HSE06 (partly with r²SCAN force constants) + T-matrix gives F_i in 4H-SiC (space group P6_3mc) (4H host, defect charge +1) (remark: not checked against measurements; the defect's scattering is probably a little low; a charged defect's resonance can depend on the cell's size; rough, as an atom is too loosely held to be harmonic) a lowest resonant phonon-scattering frequency (sharp or broad, from the scattering phase shifts) of 1.7 THz.